Simulation summary

We ran PBEsol on HSE06 geometries on a defect pair of hydrogen at an interstitial site and substitutional silicon on the gallium site in zincblende GaP (space group No. 216) (defect charge +1, electron spin 1/2, point symmetry close to C_3v) (remark: this charge is never the stable one) and found that its spin population summed over all Ga atoms is 0.13 electrons, its spin population summed over all H atoms is 0.14 electrons, its spin population summed over all P atoms is 0.53 electrons and its spin population summed over all Si atoms is 0.20 electrons.

We ran PBEsol on HSE06 geometries on a defect pair of substitutional sulfur on the oxygen site and substitutional lithium on the gallium site in beta-Ga$_{2}$O$_{3}$ (defect charge +1, electron spin 1/2, Ga site with 4 Ga–O bonds averaging 1.84 Å and O site with 3 O–Ga bonds averaging 1.91 Å, symmetry approx. C1) (remark: this charge is never the stable one) and found that its spin population summed over all Ga atoms is 0.03 electrons, its spin population summed over all Li atoms is 0.00 electrons, its spin population summed over all O atoms is 0.40 electrons and its spin population summed over all S atoms is 0.57 electrons.

When a defect pair of substitutional tungsten on the indium site and substitutional magnesium on the zinc site in InGaZnO$_{4}$ (space group No. 10) (Ga and Zn arranged in rows, spin-1/2 defect of charge +2, on the In site surrounded by 6 O at 2.19 Å on average, symmetry close to C1) is calculated with PBEsol on HSE06 geometries (remark: sensitive to the k-mesh), the spin population summed over all Ga atoms is 0.01 electrons, the spin population summed over all In atoms is 0.07 electrons, the spin population summed over all Mg atoms is 0.00 electrons, the spin population summed over all O atoms is 0.26 electrons, the spin population summed over all W atoms is 0.65 electrons and the spin population summed over all Zn atoms is 0.01 electrons.